Simulation summary

[HSE] Cu2GeHgSe2Te2 (C2, #5): calculated band gap Eg = 0.42 eV